| formula | symmetry | method | result |
|---|---|---|---|
| tetragonal Cs3PaTe8 | I-42m | r²SCAN+rVV10 | ⟨V_Bader⟩(Cs) 40.8 Å³; ⟨V_Bader⟩(Pa) 21.4 Å³; ⟨V_Bader⟩(Te) 47.6 Å³ |
| rhombohedral Na4Sb3AsSe8 | R-3m | r²SCAN+rVV10 | ⟨V_Bader⟩(Na) 9.6 Å³; ⟨V_Bader⟩(Sb) 21.7 Å³; ⟨V_Bader⟩(As) 18.0 Å³; ⟨V_Bader⟩(Se) 34.3 Å³ |
| monoclinic CmTa2O7 | C2/m | DFT (r2SCAN) | average QTAIM atomic volume of Cm 15.3 Å³; ⟨V_Bader⟩(Ta) 9.0 Å³; ⟨V_Bader⟩(O) 12.7 Å³ |
| orthorhombic CrThSe3 | Pnma | DFT (r2SCAN) | ⟨V_Bader⟩(Cr) 12.2 Å³; ⟨V_Bader⟩(Th) 21.4 Å³; ⟨V_Bader⟩(Se) 28.5 Å³ |